DFT results

crystal; space group; functional; result
ZrCu2Si2; I4/mmm; r²SCAN+rVV10; "density 6.45 g/cm³; energy above competing phases -23 meV/atom; states at Fermi level 0.20 per eV per atom"
BiCuIn2Te2; I-4m2; HSE; density 6.33 g/cm³